First-principles data

compound	space group	system	method	remark	result
tetragonal GaCu2BS4	I-4	(100) surface, 7.6 Å thick layer	DFT-PBEsol	-	EA 4.15 eV
Zr3Co2Ni2Si5	Pmm2	Fe substituting for Co (next to 6 Si and 2 Zr), 1 in 4	DFT-PBE	doubtful: the average over energy may be far from the value at the Fermi level itself, and can even change the other way	electronic density of states near the Fermi level (within about 0.4 eV) 0.400 states/eV per atom
monoclinic PdTiSi2	P2_1/m	(010) surface, 5.3 Å thick layer	DFT-PBEsol	-	surface formation energy 1.58 J/m²
tetragonal lutetium nickel borocarbide	I4/mmm	(100) surface, 3.4 Å thick layer	MACE-MPA-0 (machine-learned potential)	-	surface formation energy 2.02 J/m²